Calculated properties

Formula & Symmetry & System & Theory & Remark & γ$_{surf}$ [J/m²] \\
\hline
GaNbC$_{2}$(10$\bar{1}$0) surface & P6$_{3}$mc & 14.9-Å-thick slab & PBEsol & doubtful: it includes the strain energy of another functional's geometry & 1.82 \\